Computed values

Compound  Space group  Functional  Result
NaGeP  R3m  r2SCAN  electronic part of the relative permittivity (εel) 8.90
ytterbium(II) bromide  Pbcn  Boltzmann equation in r2SCAN+rVV10  Tr(κL)/3 at room temperature from DFT (r2SCAN) and the Boltzmann transport equation 0.82 W m⁻¹ K⁻¹
Ba2SrBr4Cl2  Pm  r2SCAN  cell volume per atom 31.2 Å^3/atom
Ba2CaTeO6  Fm-3m  HSE06  formation enthalpy -2.43 eV per atom